Computed values

Ge2SeTe (space group I-42d, No. 122) by r2SCAN+SOC -> calculated band gap Eg 0.00 eV